Computed values

formula; space group; system; method; remark; workfunction [eV]
CaPtZnAl₂; I4mm; (100) surface plane, 8.2 Å thick; HSE06; -; 3.8
Ag₄CuIn; P3m1; (112̄0) surface plane, 7.3 Å thick; AM05; -; 4.0
V₈Sn; I4/mmm; (101) surface plane, 5.8 Å thick; r2SCAN; -; 3.8
NbPtSi; Pnma; (010) surface plane, 3.8 Å thick; HISS; -; 4.5
CaYS2; -; (110) film, about 11 Å thick ({100} on the underlying cubic axes); PBEsol; doubtful; 2.2
Mn₂GeSe₄; I4̄2m; (101) surface plane, 15.2 Å thick; PBEsol; not the ground state; 5.3
LaPtAuSi2; P4/nmm; (100) surface, 10.8 Å film; r2SCAN+SOC; -; 4.1
UPdIn; P6̄2m; (101̄0) surface plane, 6.2 Å thick; r2SCAN+SOC; -; 3.2